Calculated properties

According to ωB97X-D3(BJ), gaseous NiF(dmamp)⁻ (doublet, anion of: (1-dimethylamino-2-methyl-2-propoxo)fluoronickel) has an internuclear separation R(Ni–F) of 1.890 Å, an internuclear separation R(Ni–O) of 1.941 Å, an internuclear separation R(Ni–N) of 2.148 Å, a bond angle ∠(F–Ni–N) of 102 degrees, a bond angle ∠(F–Ni–O) of 172 degrees and a bond angle ∠(N–Ni–O) of 86 degrees.
According to ωB97X-D3(BJ), gaseous NiF2⁺ (quartet, cation of: nickel difluoride) has a Ni–F distance (center to ligand) of 1.636 Å and a F-Ni-F bond angle of 180 degrees.
At the ωB97X-D3(BJ) level, gaseous NiFCl (name: chlorofluoronickel) shows an internuclear separation R(Ni–F) of 1.726 Å, an internuclear separation R(Ni–Cl) of 2.054 Å and a bond angle ∠(Cl–Ni–F) of 180 degrees.
At the ωB97X-D3(BJ) level, gaseous NiF(dmamp) (name: (1-dimethylamino-2-methyl-2-propoxo)fluoronickel) shows an internuclear separation R(Ni–F) of 1.783 Å, an internuclear separation R(Ni–O) of 1.783 Å, an internuclear separation R(Ni–N) of 2.058 Å, a bond angle ∠(F–Ni–N) of 102 degrees, a bond angle ∠(F–Ni–O) of 168 degrees and a bond angle ∠(N–Ni–O) of 90 degrees.
At the ωB97X-D3(BJ) level, gaseous NiFCl⁻ (doublet, anion of: chlorofluoronickel) shows an internuclear separation R(Ni–F) of 1.819 Å, an internuclear separation R(Ni–Cl) of 2.150 Å and a bond angle ∠(Cl–Ni–F) of 180 degrees.
According to ωB97X-D3(BJ), gaseous NiF⁻ (triplet, anion of: nickel monofluoride) (remark: a ground state's spin is unsure) has an internuclear separation R(Ni–F) of 1.852 Å.